## monoclinic HfO$_{2}$ (space group P2$_{1}$/c, No. 14), complex formed by a vacant O site and a Sn substitutional on Hf, on the O site with 3 Hf neighbours at a mean 2.08 Å, net spin 0 μB at charge 0 and 1 μB at charge -1
HISS results
remark: the host also self-traps holes; such values missed their lab check
classical (Franck-Condon) emission energy for radiative hole capture at charge -1: 4.30 eV
vertical optical ionization energy, hole to the valence band, initial charge state 0: 6.53 eV